crystal & symmetry & system & method & remark & largest on-site spin moment [μ_B] \\
\hline
CaVAs2O8 & C2/m & (100) surface, 8.0 Å film & DFT-r2SCAN & - & 0.296 \\
VSe & P63/mmc, No. 194 & - & DFT-HSE06 & not the ground state & 2.671 \\
(0001)-oriented hexagonal Ho2O3 surface & - & 11.5 Å thick film & DFT-PBEsol & not the ground state & 3.857 \\
RuFrF6 & R-3m, No. 166 & - & DFT-r2SCAN & - & 1.841 \\
Cu2Sr2SSeF2 & P4mm, No. 99 & neutral antisite copper on the selenium sublattice, 32-atom supercell & r2SCAN+D3(BJ) & - & 0.064 \\
α-TeO2 & P41212, No. 92 & substitutional molybdenum on the tellurium site, 25% Mo substitution & DFT-r2SCAN & doubtful: differences from other cells or methods may come from unequal k-meshes, smearings or other settings & 1.186 \\
Li6Ta6O17N & P1 & - & r2SCAN+D3(BJ)-ATM & - & 0.665 \\
Mg2TaN3 & C2/m & Mo substituting for Ta, 1 in 6 & DD-RSH-CAM & doubtful: differences from other cells or methods may come from unequal k-meshes, smearings or other settings & 0.576 \\
HfVS4 & P-3m1 & - & HSEsol & - & 1.242 \\
(001)-oriented NiPd4Fe4 surface & I4/mmm, No. 139 & 3.6 Å thick film & HISS & - & 3.496 \\
Cu3K2Ge5O14 & P-1, No. 2 & - & DFT-r2SCAN & - & 0.690 \\
Cs2ReFBr5 & I4mm & - & DFT-r2SCAN & not the ground state & 1.618 \\